DFT results

1. (01-14)-oriented trigonal BaSrMg4N4 surface [P-3m1, no. 164]: r²SCAN surface energy γ 0.85 J m⁻²
2. monoclinic In8Ge7O24(CO4) [Cm, no. 8], (110) surface plane: r²SCAN surface energy γ 1.09 J m⁻²